First-principles data

trigonal NaLiBe₂Sb₂ (P3̄m1, trigonal); DFT (PBEsol); volume: 19.4 Å³ per atom
rhombohedral HgIn₄Sb₄S (R3m, rhombohedral); HISS; mean electron effective mass: 0.05 electron masses
orthorhombic MoCrB₂ (Amm2, orthorhombic); RPA@r2SCAN; formation energy: -0.47 eV per atom
monoclinic Sc₄PAsSb₂ (P2/m, monoclinic); vdW-DF-cx; volume: 21.9 Å³ per atom